Computed values

formula & space group & case & method & remark & result \\
\hline
reaction Ir(MeCp)(cod)* + O* → Ir(MeCp)* + cyclo[CH(O)CH2CH2CHCHCH2CH2CH]* on Ir(100) & - & cod: 1,5-cyclooctadiene & optB88-vdW//rev-vdW-DF2 & this method puts whole depositions too far uphill & reaction energy (each species adsorbed separately) -2.86 eV \\
Hf segregant at the Al-terminated Cu(111)/α-Al$_{2}$O$_{3}$(0001) coincidence interface & - & site of lowest segregation energy, one solute atom per 0.72 nm², near-coincidence match of 13:4 surface cells, in-plane rotation 13.9°, misfit accommodated by straining Al$_{2}$O$_{3}$ -4.2% and -4.2% & r2SCAN & an idealized interface, with no sites tried inside the Al2O3 & shortest Hf-O distance from the solute 2.04 Å; shortest Hf-Cu distance from the solute 2.42 Å; Bader charge of the Hf solute 2.14 e; Voronoi volume of the Hf solute 12.8 Å³ \\
solid Ga2(tBu)4(CH5N2)2 (CH5N2 has SMILES C[N-]N) & - & hypothetical molecular solid isotypic with the aluminum analogue, ordered approximant of a disordered crystal, P21/c, Z(primitive) = 2 & r2SCAN+rVV10//rev-vdW-DF2 & the same calculation in rev-vdW-DF2 missed its lab check on differences between like compounds; melting and decomposition are ignored & log10 of the vapor pressure in Pa (25 °C) -6.2; log10 of the vapor pressure in Pa (125 °C) -0.4; log10 of the vapor pressure in Pa (175 °C) 1.6; log10 of the vapor pressure in Pa (225 °C) 3.1; sublimation temperature at a vapor pressure of 1 Torr 465 K \\
α-GaN & - & P$_{\mathrm{N}}$–P$_{\mathrm{N}}$ complex, q = +1, S = 1/2, approximate Cs symmetry & r2SCAN on HSE06 geometries & this charge is never the stable one & net spin on all the Ga atoms 0.15 electrons; net spin on all the N atoms 0.32 electrons; net spin on all the P atoms 0.53 electrons \\
SiC & P63mc & Ga on Si's site at the C core of the Frank partial of vacancy type, 4H polytype, Burgers vector 1/4[0001], line along ⟨11-20⟩, fault plane (0001), lowest core structure found, one defect per 12.3 Å of line & r2SCAN & - & distance from Ga to its nearest atom (at the core, charge -1) 1.98 Å; Löwdin charge of Ga (at the core, charge -1) 0.49 e; distance of its best site from the core's centre (charge -1) 2.5 Å; excess Voronoi volume of its best site in the clean core (charge -1) 10.4 % \\
fluorinated (0001)-oriented alpha-phase Al$_{2}$O$_{3}$, fluorine areal density 10.2×10¹⁴ cm⁻² & - & ligand transfer F* + SiCl4 → Cl* + SiFCl3, which hands Cl to a top Al atom (originally bonded to 2 O and 2 F; already with 1 Cl in place of as many F), 1.37 nm^2 surface supercell & HSE06-D3(BJ)//r2SCAN+rVV10 & not checked against measurements; the starting surface has a lower form & adsorption energy before reaction (negative if bound) -0.43 eV; reaction energy (from the separated reactants to the adsorbed products, before desorption) 0.31 eV; reaction energy (from the separated reactants to the separated products, in the surface's lowest form found) 0.61 eV \\
Ta-for-Hf substitution at the (010)-plane 180° ferroelectric domain wall in o-phase (Pca2_1) Hf$_{0.5}$Zr$_{0.5}$O$_{2}$ & - & tetragonal distortion pattern retained, polar layers in registry, cations ordered in alternating (001) planes, q = +1, defect at fractional coordinates (0, 0, 0) of the nonpolar parent, 53 Å² of wall per defect, wall migration without O atoms leaving their cation tetrahedra & LDA on r2SCAN+rVV10 geometries & not checked against measurements; uncorrected for its images' field, which can attract the wall; may be far too low, as this method favours a form midway through the step & barrier for the wall to step through the defect (easier direction) 0.255 eV; barrier for the wall to step through the defect (harder direction) 0.305 eV \\
zinc-blende InP & - & In$_{\mathrm{P}}$ defect, charge 0, spin 1, about C3v symmetry, nucleus: In with 4 In at 2.65 to 2.79 Å, part of the defect and with the most spin & HSE06 & the isotropic part lacks core polarization & principal ¹¹⁵In hyperfine value (smallest in size) -105 MHz; principal ¹¹⁵In hyperfine value (middle in size) -105 MHz; principal ¹¹⁵In hyperfine value (largest in size) -322 MHz \\
amorphous phase of In-Ga-Zn-O with 2:3:1 cation stoichiometry & - & O atom (bonded to 2 In, 1 Ga and 1 Zn; 2.93 Å from the defect) at interstitial H (charge -1; as a hydroxyl; nearest metals Ga at 2.3 Å, Ga at 2.3 Å, Ga at 2.7 Å, In at 2.8 Å and In at 2.9 Å) & r2SCAN & such values missed their lab check; a learned potential made the glass; metals trap two of the electrons, and in HSE06 such forms are almost never as stable as charge +1 & quadrupole coupling C_Q of ¹⁷O 2.66 MHz; field-gradient asymmetry η 0.88 \\
amorphous In-Ga-Zn oxide (In:Ga:Zn = 1:3:2) & - & O atom (bonded to 2 Ga and 1 Zn; 3.35 Å from the defect) at an O vacancy holding one H (charge +1; as H on metal; the missing O was bonded to 2 In and 1 Ga; nearest metals In at 1.9 Å, In at 2.1 Å, Ga at 2.8 Å, Zn at 3.3 Å and Ga at 3.4 Å) & LAK on r2SCAN geometries & such values missed their lab check; a learned potential made the glass & quadrupole coupling C_Q of ¹⁷O 4.81 MHz \\
H interstitial near the SiO$_{2}$/4H-SiC(1-100) interface & - & 5.6 Å from interface 2 in a-SiO$_{2}$, bonded to 1 O for q = +1 and to 1 O for q = -1 & HSE06 & one site in one model; includes a wider rearrangement of the stack; its rebonding leaves an atom further out short of a bond; involves a charge that breaks a bond of the interface's own; the H stays a proton, with its electrons on the stack's own atoms; not converged with the cell's size; its depth differs with its charge; this method missed its lab check; includes rebonding & mass-weighted displacement ΔQ between the charge states (+1/-1) 18.5 amu^½ Å \\
β-Ga2O3 & C2/m & Mo on Ga's site, charge +2, spin 1/2, on the Ga site with 6 O at a mean 2.00 Å, about Cs symmetry, nucleus: O with 3 Ga at 1.91 to 2.11 Å and 1 Mo at 2.09 Å, 2.09 Å from the atom with the most spin, mean of 2 alike & r2SCAN on HSE06 geometries & - & quadrupole coupling eQVzz/h of ¹⁷O -2.11 MHz; net spin on the atom (in its Voronoi cell) 0.030 electrons \\